First-principles data

With r2SCAN on HSE06 geometries, we obtain for the carbon-fluorine pair (C(Si)–F(C)) in 4H-silicon carbide (4H polytype, charge 0, spin 1/2, on the hexagonal site of Si and the quasi-cubic site of C, about Cs symmetry, nucleus: Si with 4 C at 1.88 to 1.91 Å, 2.8 Å from the atom with the most spin, mean of 2 alike) (remark: the isotropic part lacks core polarization) an isotropic hyperfine constant a(²⁹Si) of -24.3 MHz and a ²⁹Si dipolar hyperfine coupling T (A∥ = a_iso + 2T) of -1.91 MHz.
With DD-PBE0 on HSE06 geometries, we obtain for the gallium-tellurium pair (Ga(Si)–Te(Si)) in diamond cubic silicon (charge 0, spin 1/2, about C3v symmetry, nucleus: Si with 4 Si at 2.35 to 2.36 Å, 3.65 Å from the atom with the most spin, mean of 6 alike) (remark: the cell is far too small for this state; sensitive to the k-mesh; the isotropic part lacks core polarization) an isotropic hyperfine constant a(²⁹Si) of -9.71 MHz and a ²⁹Si dipolar hyperfine coupling T (A∥ = a_iso + 2T) of -0.44 MHz.